According to DFT-PBEsol, SnGeSi10 (#6) has an energy of mixing ΔE_mix (reference states: GeSi5 and SnSi5, both in space group Pm) of 4.474 meV per atom.